Computed values

According to revPBE, a (111)-oriented cubic cesium tin(IV) chloride surface (space group No. 225) (film thickness 5.8 Å) has an electron affinity of 3.67 eV.
At the DFT-PBE level, neutral S on the Se site in a sheet of S1 Se1 W1 (36-atom supercell) (remark: doubtful) shows a valence band maximum below the vacuum level of 5.11 eV.
According to DFT-PBEsol, Co3Al2GeO8 (space group Imm2) has a largest local magnetic moment (spin contribution) of 2.204 μB.
According to DFT (LDA), substitutional P on the O site (5-fold site) in orthorhombic zirconium germanate (space group No. 22) (12.5% P-doped, at a (110) biaxial strain of +1.5% (ordered structure's axes)) has a unit-cell parameter a of 5.637 Å, a unit-cell parameter b of 5.429 Å, a lattice constant c of 10.35 Å, an average of the 5 shortest interatomic distances from the doping site of 2.473 Å and a ΔV_atom/V_atom of 7.070 %.
At the DFT-PBE level, a (10-10) film of MgIn5 (about 10 Å thick ({11-20} on the underlying hexagonal axes)) shows a unit-cell parameter a of 5.401 Å, a unit-cell parameter b of 5.828 Å, an average nearest-neighbour interatomic distance of 3.230 Å and a thickness d from the bottommost to the topmost atom of 8.060 Å.
At the DFT-HSE06 level, trigonal Ga1 N3 Sc2 (space group No. 164) shows a computed energy gap of 1.92 eV.
According to SevenNet-l3i5 (machine-learned potential), a (11-20)-oriented 2H-gallium phosphide surface (film thickness 7.7 Å) has a γ_surf of 0.63 J m⁻². As measured, GaP (F-43m) has a surface energy of 2.6 J/m² (single crystal, (100) face, indentation bend fracture).
At the DFT (LDA) level, a sheet of rhombohedral As1 Cl1 Cu1 Sc1 (space group No. 160) (2-layer-thick film) shows a DOS within ~0.2 eV of EF of 0.909 states/eV per atom.
At the PET-OMat-S (machine-learned potential) level, monoclinic Hf1 Ni1 P1 Zr1 (space group No. 11) shows a G_VRH of 87.76 GPa, an aggregate Young's modulus Y (VRH) of 221.7 GPa, a Voigt-Reuss-Hill Poisson ratio ν_VRH of 0.263, a longitudinal wave velocity of the polycrystalline aggregate of 5.489 km/s, a transverse elastic wave velocity in the polycrystal of 3.112 km/s and a θD^el of 404.9 K.
According to DFT-PBEsol, substitutional B on the Si site in 2H-silicon carbide (space group No. 186) (doped at 1 in 18, biaxially strained by -0.75% in the (0001) plane) has a unit-cell parameter a of 3.052 Å, a lattice constant c of 5.042 Å, an average of the 4 shortest interatomic distances from the doping site of 1.740 Å and a ΔV_atom/V_atom of -0.579 %.
At the PBE+D3(BJ) level, a sheet of In6Te2Se3S (space group Cm) (2 layers) shows an energy of cleavage of 0.31 J m⁻².
According to PBE+D3(BJ), a sheet of BiSbN2F2 (space group C2/c) (2 layers) has a valence band maximum below the vacuum level of 6.46 eV.